Calculated properties

When Sr39LaCu15HgO64 (space group P1) is calculated with r2SCAN+U, the cell volume per atom is 14.3 A^3/atom.